Calculated properties

Rb3Ag2H4I4F5 (P-42m), (001)-oriented surface
functional: r2SCAN
E_surf: 0.18 J m-2

NaWO3 (Pm-3m), (100) surface
functional: PBEsol
E_surf: 1.22 J m-2